DFT results

hafnon (HfSiO₄), Ti_{Si} center; DFT-HSE06 (remark: this method missed its lab check on levels); emission width at 300 K (hole capture at charge -1) 0.80 eV